Simulation summary

At the HSEsol level, Ti3SiB [Cmcm] shows a calculated bandgap energy of 0.0 eV.
According to HSE06, WIrCoCu [F4̄3m] (4 GPa) has an average DOS within approximately ±0.2 eV of the Fermi level of 0.420 states/eV per atom, a spin polarization near the Fermi level of 70.45 % and a largest local magnetic moment (spin contribution) of 1.683 μB.